{"compound": "Ag2Zr(100) surface", "space_group": "I4/mmm", "system": "8.8 Å thick film", "method": "r2SCAN meta-GGA", "average nearest-neighbor distance ⟨d_NN⟩ [Å]": 2.849, "slab thickness between the outermost nuclei [Å]": 7.116, "min. internuclear distance [Å]": 2.813}
{"compound": "Au5Cu3(110) surface", "space_group": "P4/mmm", "system": "10.0 Å thick film", "method": "r2SCAN meta-GGA", "average nearest-neighbor distance ⟨d_NN⟩ [Å]": 2.641, "slab thickness between the outermost nuclei [Å]": 8.107, "min. internuclear distance [Å]": 2.615}
{"compound": "AgCuZn2(11-20) surface", "space_group": "R-3m", "system": "6.9 Å thick film", "method": "GGA-PBEsol", "average nearest-neighbor distance ⟨d_NN⟩ [Å]": 2.542, "slab thickness between the outermost nuclei [Å]": 5.757, "min. internuclear distance [Å]": 2.422}
{"compound": "Ti4CuAl3", "space_group": "R3m", "system": "(11-20) surface, 7.1 Å film", "method": "r2SCAN meta-GGA", "average nearest-neighbor distance ⟨d_NN⟩ [Å]": 2.654, "slab thickness between the outermost nuclei [Å]": 5.777, "min. internuclear distance [Å]": 2.369}
{"compound": "CsRu2As2", "space_group": "I4/mmm", "system": "(101) surface, 7.7 Å film", "method": "r2SCAN meta-GGA", "average nearest-neighbor distance ⟨d_NN⟩ [Å]": 2.646, "slab thickness between the outermost nuclei [Å]": 6.500, "min. internuclear distance [Å]": 2.355}
{"compound": "P4Pd2Sr(100) surface", "space_group": "I4/mmm", "system": "10.3 Å thick film", "method": "r2SCAN meta-GGA", "average nearest-neighbor distance ⟨d_NN⟩ [Å]": 2.357, "slab thickness between the outermost nuclei [Å]": 10.14, "min. internuclear distance [Å]": 2.181}
{"compound": "MoTa(110) surface", "space_group": "I4/mmm", "system": "11.2 Å thick film", "method": "r2SCAN meta-GGA", "average nearest-neighbor distance ⟨d_NN⟩ [Å]": 2.697, "slab thickness between the outermost nuclei [Å]": 9.441, "min. internuclear distance [Å]": 2.556}
{"compound": "ordered Hg0.25Zn0.75S0.25Te0.75(11-20) surface", "space_group": "P3m1", "system": "10.6 Å thick film", "method": "r2SCAN meta-GGA", "average nearest-neighbor distance ⟨d_NN⟩ [Å]": 2.519, "slab thickness between the outermost nuclei [Å]": 9.743, "min. internuclear distance [Å]": 2.236}
{"compound": "Pd8SbZn2(110) surface", "space_group": "C2/m", "system": "7.7 Å thick film", "method": "r2SCAN meta-GGA", "average nearest-neighbor distance ⟨d_NN⟩ [Å]": 2.579, "slab thickness between the outermost nuclei [Å]": 7.264, "min. internuclear distance [Å]": 2.510}
{"compound": "Co2Mn5(100) surface", "space_group": "C2/c", "system": "10.7 Å thick film", "method": "GGA-PBEsol", "remark": "doubtful", "average nearest-neighbor distance ⟨d_NN⟩ [Å]": 2.371, "slab thickness between the outermost nuclei [Å]": 10.12, "min. internuclear distance [Å]": 2.328}
{"compound": "YbPtGe", "space_group": "Pnma", "system": "(001) surface, 11.2 Å film", "method": "r2SCAN meta-GGA", "average nearest-neighbor distance ⟨d_NN⟩ [Å]": 2.657, "slab thickness between the outermost nuclei [Å]": 10.21, "min. internuclear distance [Å]": 2.458}
{"compound": "Mo8Ti(010) surface", "space_group": "C2/m", "system": "8.8 Å thick film", "method": "r2SCAN meta-GGA", "average nearest-neighbor distance ⟨d_NN⟩ [Å]": 2.638, "slab thickness between the outermost nuclei [Å]": 6.711, "min. internuclear distance [Å]": 2.600}